First-principles data

Within DFT-PBE, Cr3CuAl2C in Fd-3m, #227 is found to have a magnetization M of 0.5 μB/atom.